First-principles data

gas-phase reaction Hf(NMe2)3(OtBu) → Hf(NMe2)2(OtBu) + NMe2; PBE0-D3(BJ) (remark: not checked against measurements); reaction enthalpy for bond cleavage at 298 K 372.1 kJ/mol; ΔS of reaction at T = 298 K and p = 1 bar 193 J/(mol K)
the gas-phase reaction AlFCl2 → AlFCl + Cl; CCSD(T)//PBE0-D3(BJ) (remark: not checked against measurements); reaction enthalpy for bond cleavage at 298 K 481.4 kJ/mol